DFT results

Q: What does r2SCAN give for Mn4NbSc in R3m, no. 160?
A: The plasma frequency is 3.03 eV, the rms Fermi velocity is 2.68 ×10⁵ m/s, the resistivity times mean free path is 15.8 ×10⁻¹⁶ Ω m², the lowest plasma frequency is 2.98 eV, the highest plasma frequency is 3.05 eV and the resistivity times mean free path along best axis is 15.3 ×10⁻¹⁶ Ω m².

Task: estimate the r2SCAN result for alpha-lead(II) orthovanadate.
Answer: electrons per atom (filled shells, Pb 6s) 1.8, band centre from the valence band top (filled shells, Pb 6s) -5.29 eV, electrons per atom (filled shells, Pb 6p) 0.9, band centre from the valence band top (filled shells, Pb 6p) -3.12 eV, electrons per atom (filled shells, V 3d) 2.9 and band centre from the valence band top (filled shells, V 3d) -3.20 eV

Q: What does r2SCAN give for Ga2Pt2O7 in Fd-3m, no. 227?
A: The mean Bader charge (Pt) is 1.66 e, the mean Bader charge (Ga) is 1.94 e and the mean Bader charge (O) is -1.03 e.

Q: What does r2SCAN give for Sc6BiO12 in R-3, no. 148?
A: The volume is 11.8 Å³/atom.